Within DD-r2SCAN, Zn on Al's site in wurtzite AlN [P63mc] (in its lowest form at each charge) (remark: not checked against measurements) is found to have a lowest eigenvalue of the elastic dipole tensor in charge state 0 (positive for lattice expansion) of 3.0 eV, a second-largest principal component of the elastic dipole tensor for charge state 0 (positive if the defect expands the lattice) of 7.6 eV and a largest principal value of the elastic dipole tensor in charge state 0 (positive for lattice expansion) of 7.6 eV.
A F dopant on an O site in cubic Sc2O3 (in its lowest form at each charge) was studied in HSE (remark: the supercell may bias an open shell's anisotropy; not checked against measurements), where its lowest eigenvalue of the elastic dipole tensor in charge state 0 (positive for lattice expansion) equals 3.3 eV, its second-largest principal component of the elastic dipole tensor for charge state 0 (positive if the defect expands the lattice) equals 4.6 eV and its largest principal value of the elastic dipole tensor in charge state 0 (positive for lattice expansion) equals 5.2 eV.
Within r²SCAN, a Li dopant on a Zn site adjacent to a Cu dopant on a Zn site in zincite (ZnO) (in its lowest form at each charge) (remark: not checked against measurements) is found to have a lowest eigenvalue of the elastic dipole tensor in charge state 0 (positive for lattice expansion) of -5.0 eV, a second-largest principal component of the elastic dipole tensor for charge state 0 (positive if the defect expands the lattice) of -4.8 eV and a largest principal value of the elastic dipole tensor in charge state 0 (positive for lattice expansion) of -2.5 eV.
Within r²SCAN, a Sn dopant on a Si site in orthorhombic NiSi [Pnma] (remark: not checked against measurements) is found to have a lowest eigenvalue of the elastic dipole tensor (positive for lattice expansion) of 9.8 eV, a median of the three elastic dipole tensor eigenvalues (positive when the crystal tends to expand) of 11.2 eV and a P_1 (elastic dipole principal values ordered P_1 ≥ P_2 ≥ P_3, positive for dilatation of the crystal) of 12.2 eV.
Within DD-r2SCAN, a vacant O site adjacent to a F dopant on an O site in rutile GeO2 [P42/mnm] (in its lowest form at each charge) (remark: not checked against measurements) is found to have a P_min (q = +1, E_F at VBM), lowest principal value of the elastic dipole tensor P_ij (P > 0 for expansion) of -7.2 eV, an intermediate principal value of the elastic dipole tensor (positive = expansive) for charge state +1, Fermi level at the VBM of 0.5 eV and a highest elastic dipole principal value for the defect with charge +1, Fermi level at the top of the valence band (expansion positive) of 15.3 eV.
A vacant O site adjacent to a F dopant on an O site in m-HfO2 (in the lowest form on its migration path) was studied in r²SCAN (remark: the pair may not be bound; a rival form or path lies close; not checked against measurements), where its P_min (q = +3, E_F at VBM), lowest principal value of the elastic dipole tensor P_ij (P > 0 for expansion) equals -8.2 eV, its intermediate principal value of the elastic dipole tensor (positive = expansive) for charge state +3, Fermi level at the VBM equals 2.6 eV and its highest elastic dipole principal value for the defect with charge +3, Fermi level at the top of the valence band (expansion positive) equals 8.8 eV.
Zn on the Ga site in indium gallium zinc oxide InGaZnO4 [P2/m] (with its cations ordered, in its lowest form at each charge) was studied in DD-r2SCAN (remark: the supercell may bias an open shell's anisotropy; not checked against measurements), where its lowest eigenvalue of the elastic dipole tensor in charge state 0 (positive for lattice expansion) equals 3.5 eV, its second-largest principal component of the elastic dipole tensor for charge state 0 (positive if the defect expands the lattice) equals 4.4 eV and its largest principal value of the elastic dipole tensor in charge state 0 (positive for lattice expansion) equals 5.9 eV.
Within r²SCAN, a N dopant on an O site adjacent to a Li dopant on a Ga site in monoclinic Ga2O3 (in its lowest form at each charge) (remark: not checked against measurements) is found to have a P_min (q = +3, E_F at VBM), lowest principal value of the elastic dipole tensor P_ij (P > 0 for expansion) of 6.1 eV, an intermediate principal value of the elastic dipole tensor (positive = expansive) for charge state +3, Fermi level at the VBM of 7.2 eV and a highest elastic dipole principal value for the defect with charge +3, Fermi level at the top of the valence band (expansion positive) of 12.1 eV.
Within HSE, a vacant O site adjacent to a vacant Hf site in hafnon (HfSiO4) (in its lowest form at each charge) (remark: not checked against measurements) is found to have a P_min (q = -2, E_F at VBM), lowest principal value of the elastic dipole tensor P_ij (P > 0 for expansion) of 8.5 eV, an intermediate principal value of the elastic dipole tensor (positive = expansive) for charge state -2, Fermi level at the VBM of 12.2 eV and a highest elastic dipole principal value for the defect with charge -2, Fermi level at the top of the valence band (expansion positive) of 25.2 eV.
A Fe dopant on a Si site in sinoite (Si2N2O) (in its lowest form at each charge) was studied in DD-r2SCAN (remark: the supercell may bias an open shell's anisotropy; not checked against measurements), where its P_min (q = -2, E_F at VBM), lowest principal value of the elastic dipole tensor P_ij (P > 0 for expansion) equals 9.1 eV, its intermediate principal value of the elastic dipole tensor (positive = expansive) for charge state -2, Fermi level at the VBM equals 15.4 eV and its highest elastic dipole principal value for the defect with charge -2, Fermi level at the top of the valence band (expansion positive) equals 20.9 eV.
Within r²SCAN, a H interstitial defect in α-BeO (in the lowest form on its migration path) (remark: not checked against measurements) is found to have a P_min (q = -1, E_F at VBM), lowest principal value of the elastic dipole tensor P_ij (P > 0 for expansion) of 8.1 eV, an intermediate principal value of the elastic dipole tensor (positive = expansive) for charge state -1, Fermi level at the VBM of 9.9 eV and a highest elastic dipole principal value for the defect with charge -1, Fermi level at the top of the valence band (expansion positive) of 9.9 eV.
Within r²SCAN, a C interstitial defect adjacent to a substitutional B atom in Si-I (in its lowest form at each charge) is found to have a P_min (q = +1, E_F at VBM), lowest principal value of the elastic dipole tensor P_ij (P > 0 for expansion) of -7.6 eV, an intermediate principal value of the elastic dipole tensor (positive = expansive) for charge state +1, Fermi level at the VBM of -7.6 eV and a highest elastic dipole principal value for the defect with charge +1, Fermi level at the top of the valence band (expansion positive) of 8.6 eV.
Within r²SCAN, Sn on Cu's site in θ-CuAl2 [I4/mcm] (remark: not checked against measurements) is found to have a lowest eigenvalue of the elastic dipole tensor (positive for lattice expansion) of 12.2 eV, a median of the three elastic dipole tensor eigenvalues (positive when the crystal tends to expand) of 12.2 eV and a P_1 (elastic dipole principal values ordered P_1 ≥ P_2 ≥ P_3, positive for dilatation of the crystal) of 18.1 eV.
A N dopant on an O site adjacent to a N dopant on an O site in α-Al2O3 [R-3c] (in its lowest form at each charge) was studied in r²SCAN (remark: the supercell may bias an open shell's anisotropy; not checked against measurements), where its P_min (q = +2, E_F at VBM), lowest principal value of the elastic dipole tensor P_ij (P > 0 for expansion) equals 5.2 eV, its intermediate principal value of the elastic dipole tensor (positive = expansive) for charge state +2, Fermi level at the VBM equals 10.4 eV and its highest elastic dipole principal value for the defect with charge +2, Fermi level at the top of the valence band (expansion positive) equals 23.5 eV.
Within DD-r2SCAN, a F interstitial defect adjacent to a F interstitial defect in 4H-SiC (in its lowest form at each charge) (remark: the pair may not be bound; not checked against measurements) is found to have a P_min (q = -2, E_F at VBM), lowest principal value of the elastic dipole tensor P_ij (P > 0 for expansion) of 22.2 eV, an intermediate principal value of the elastic dipole tensor (positive = expansive) for charge state -2, Fermi level at the VBM of 22.5 eV and a highest elastic dipole principal value for the defect with charge -2, Fermi level at the top of the valence band (expansion positive) of 33.9 eV.
In on Co's site in B20 CoSi [P213] was studied in GGA-PBEsol (remark: not checked against measurements), where its lowest eigenvalue of the elastic dipole tensor (positive for lattice expansion) equals 19.1 eV, its median of the three elastic dipole tensor eigenvalues (positive when the crystal tends to expand) equals 19.1 eV and its P_1 (elastic dipole principal values ordered P_1 ≥ P_2 ≥ P_3, positive for dilatation of the crystal) equals 24.2 eV.
Within RPBE, the vacancy adjacent to a substitutional Sn atom in face-centered cubic Rh (in the lowest form on its migration path) (remark: the same calculation in PBEsol missed its lab check) is found to have a lowest eigenvalue of the elastic dipole tensor (positive for lattice expansion) of -0.4 eV, a median of the three elastic dipole tensor eigenvalues (positive when the crystal tends to expand) of 1.8 eV and a P_1 (elastic dipole principal values ordered P_1 ≥ P_2 ≥ P_3, positive for dilatation of the crystal) of 2.6 eV.
Zr on Co's site in fluorite-type CoSi2 [Fm-3m] was studied in RPBE (remark: not checked against measurements), where its lowest eigenvalue of the elastic dipole tensor (positive for lattice expansion) equals 6.3 eV, its median of the three elastic dipole tensor eigenvalues (positive when the crystal tends to expand) equals 25.1 eV and its P_1 (elastic dipole principal values ordered P_1 ≥ P_2 ≥ P_3, positive for dilatation of the crystal) equals 25.1 eV.
Within r²SCAN, interstitial W in monoclinic ZrO2 [P21/c] (in the lowest form on its migration path) (remark: a rival form or path lies close; not checked against measurements) is found to have a P_min (q = +2, E_F at VBM), lowest principal value of the elastic dipole tensor P_ij (P > 0 for expansion) of 8.6 eV, an intermediate principal value of the elastic dipole tensor (positive = expansive) for charge state +2, Fermi level at the VBM of 20.3 eV and a highest elastic dipole principal value for the defect with charge +2, Fermi level at the top of the valence band (expansion positive) of 21.9 eV.
A substitutional Cu atom in C [Fd-3m] (in its lowest form at each charge) was studied in DD-r2SCAN, where its P_min (q = -2, E_F at VBM), lowest principal value of the elastic dipole tensor P_ij (P > 0 for expansion) equals 19.9 eV, its intermediate principal value of the elastic dipole tensor (positive = expansive) for charge state -2, Fermi level at the VBM equals 32.8 eV and its highest elastic dipole principal value for the defect with charge -2, Fermi level at the top of the valence band (expansion positive) equals 32.8 eV.
Within DD-r2SCAN, an O interstitial adjacent to an O interstitial in hexagonal La2O3 [P-3m1] (in its lowest form at each charge) (remark: not checked against measurements) is found to have a P_min (q = -4, E_F at VBM), lowest principal value of the elastic dipole tensor P_ij (P > 0 for expansion) of 19.7 eV, an intermediate principal value of the elastic dipole tensor (positive = expansive) for charge state -4, Fermi level at the VBM of 23.7 eV and a highest elastic dipole principal value for the defect with charge -4, Fermi level at the top of the valence band (expansion positive) of 33.6 eV.
A vacant Ga site adjacent to a Ti dopant on a Ga site in zincblende GaP (in the lowest form on its migration path) was studied in r²SCAN (remark: not checked against measurements), where its P_min (q = -2, E_F at VBM), lowest principal value of the elastic dipole tensor P_ij (P > 0 for expansion) equals -5.6 eV, its intermediate principal value of the elastic dipole tensor (positive = expansive) for charge state -2, Fermi level at the VBM equals -3.3 eV and its highest elastic dipole principal value for the defect with charge -2, Fermi level at the top of the valence band (expansion positive) equals -2.0 eV.
A Be dopant on a Si site in α-quartz SiO2 (in its lowest form at each charge) was studied in HSEsol (remark: not checked against measurements), where its P_min (q = -2, E_F at VBM), lowest principal value of the elastic dipole tensor P_ij (P > 0 for expansion) equals -2.5 eV, its intermediate principal value of the elastic dipole tensor (positive = expansive) for charge state -2, Fermi level at the VBM equals -0.1 eV and its highest elastic dipole principal value for the defect with charge -2, Fermi level at the top of the valence band (expansion positive) equals 0.5 eV.
Within HSE, P on Ga's site in zinc-blende GaAs [F-43m] (in its lowest form at each charge) (remark: the same atoms are lower as another defect) is found to have a lowest eigenvalue of the elastic dipole tensor in charge state 0 (positive for lattice expansion) of -3.2 eV, a second-largest principal component of the elastic dipole tensor for charge state 0 (positive if the defect expands the lattice) of -3.2 eV and a largest principal value of the elastic dipole tensor in charge state 0 (positive for lattice expansion) of 4.9 eV.
Within r²SCAN, a Ni interstitial defect in alpha-GaN (in its lowest form at each charge) (remark: not checked against measurements) is found to have a lowest eigenvalue of the elastic dipole tensor in charge state 0 (positive for lattice expansion) of 14.2 eV, a second-largest principal component of the elastic dipole tensor for charge state 0 (positive if the defect expands the lattice) of 15.3 eV and a largest principal value of the elastic dipole tensor in charge state 0 (positive for lattice expansion) of 19.3 eV.
Within HSE, a vacant N site adjacent to a S dopant on a N site in beta-Si3N4 (in the lowest form on its migration path) (remark: a rival form or path lies close; not checked against measurements) is found to have a P_min (q = +2, E_F at VBM), lowest principal value of the elastic dipole tensor P_ij (P > 0 for expansion) of 11.6 eV, an intermediate principal value of the elastic dipole tensor (positive = expansive) for charge state +2, Fermi level at the VBM of 12.8 eV and a highest elastic dipole principal value for the defect with charge +2, Fermi level at the top of the valence band (expansion positive) of 22.2 eV.
B on the N site in BN [F-43m] (in its lowest form at each charge) was studied in r²SCAN (remark: not checked against measurements), where its P_min (q = -1, E_F at VBM), lowest principal value of the elastic dipole tensor P_ij (P > 0 for expansion) equals 7.3 eV, its intermediate principal value of the elastic dipole tensor (positive = expansive) for charge state -1, Fermi level at the VBM equals 14.2 eV and its highest elastic dipole principal value for the defect with charge -1, Fermi level at the top of the valence band (expansion positive) equals 14.2 eV.
A H interstitial defect adjacent to a Si dopant on an In site in cubic In2O3 (in its lowest form at each charge) was studied in HSE (remark: not checked against measurements), where its P_min (q = +2, E_F at VBM), lowest principal value of the elastic dipole tensor P_ij (P > 0 for expansion) equals -7.9 eV, its intermediate principal value of the elastic dipole tensor (positive = expansive) for charge state +2, Fermi level at the VBM equals -5.4 eV and its highest elastic dipole principal value for the defect with charge +2, Fermi level at the top of the valence band (expansion positive) equals -0.7 eV.
A Ti dopant on a Ga site in CuAu-I ordered In0.5Ga0.5As (an ordered alloy, in its lowest form at each charge) was studied in HSE (remark: not checked against measurements), where its lowest eigenvalue of the elastic dipole tensor in charge state 0 (positive for lattice expansion) equals 0.3 eV, its second-largest principal component of the elastic dipole tensor for charge state 0 (positive if the defect expands the lattice) equals 2.8 eV and its largest principal value of the elastic dipole tensor in charge state 0 (positive for lattice expansion) equals 2.8 eV.
Within r²SCAN, Ge on In's site next to a vacancy of In in zinc-blende InP [F-43m] (in the lowest form on its migration path) (remark: this method missed its lab check) is found to have a P_min (q = -2, E_F at VBM), lowest principal value of the elastic dipole tensor P_ij (P > 0 for expansion) of -14.9 eV, an intermediate principal value of the elastic dipole tensor (positive = expansive) for charge state -2, Fermi level at the VBM of -14.4 eV and a highest elastic dipole principal value for the defect with charge -2, Fermi level at the top of the valence band (expansion positive) of -12.4 eV.
Within DD-r2SCAN, a vanadium dopant on a Ti site in anatase TiO2 (in its lowest form at each charge) (remark: the supercell may bias an open shell's anisotropy; not checked against measurements) is found to have a P_min (q = -1, E_F at VBM), lowest principal value of the elastic dipole tensor P_ij (P > 0 for expansion) of -0.2 eV, an intermediate principal value of the elastic dipole tensor (positive = expansive) for charge state -1, Fermi level at the VBM of 3.0 eV and a highest elastic dipole principal value for the defect with charge -1, Fermi level at the top of the valence band (expansion positive) of 6.4 eV.
Within r²SCAN, Pt on Nb's site next to a vacancy of Nb in Nb [Im-3m] (in the lowest form on its migration path) (remark: the same calculation in PBEsol missed its lab check) is found to have a lowest eigenvalue of the elastic dipole tensor (positive for lattice expansion) of -13.6 eV, a median of the three elastic dipole tensor eigenvalues (positive when the crystal tends to expand) of -13.6 eV and a P_1 (elastic dipole principal values ordered P_1 ≥ P_2 ≥ P_3, positive for dilatation of the crystal) of -11.7 eV.